DFT results

ZrV3S5Te3 (P3m1) | SCAN+rVV10 (remark: doubtful: it includes the strain energy of another functional's geometry) | formation energy per atom -0.89 eV per atom
scheelite-type YVO4 (I41/a), -2.4% biaxial strain in the (100) plane | RS-DDH | calculated band gap 4.70 eV; vs measured: unstrained YVO4 (I41/amd): optical gap 4.0 eV (absorption edge, approximate)
TiTa2NiSi4 (Pmm2), at 1.5 GPa | PBEsol | longest Ti bond length in the first coordination shell 2.875 Å | volumetric change -0.926 %
GeBiSbSe4, sheet | GW (G₀W₀@r2SCAN) | calculated band gap 0.58 eV